formula, space group, method, result
rhombohedral PbGeTeS, "R3m, rhombohedral", r²SCAN+rVV10, density ρ 6.71 g/cc; energy relative to competing phases 95 meV per atom; E_coh per atom 3.47 eV/atom
triclinic CsZr2Ti3NbO13, "P-1, triclinic", r²SCANh, density ρ 3.66 g/cc; energy relative to competing phases 76 meV per atom
orthorhombic LiAlSiS4, "I222, orthorhombic", r2SCAN meta-GGA, density ρ 1.94 g/cc; energy relative to competing phases 35 meV per atom; E_coh per atom 4.23 eV/atom
Mo2RuAl4B2, I-4m2, r2SCAN meta-GGA, density ρ 6.34 g/cc; energy relative to competing phases 11 meV per atom; E_coh per atom 5.49 eV/atom; density of states at the Fermi level 0.17 per eV per atom